Calculations on a 2D sheet of Cu2SO with DFT (PBE) (remark: doubtful: it includes the strain energy of another functional's geometry) yield an energy of mixing from CuO and CuS as such sheets of 156.0 meV/atom.
Calculations on a 2D sheet of Cu4S3O with MACE-MPA-0 (machine-learned potential) (remark: doubtful: the cell and its end members may not have kept one structure) yield an energy of mixing from CuO and CuS as such sheets of 37.60 meV/atom.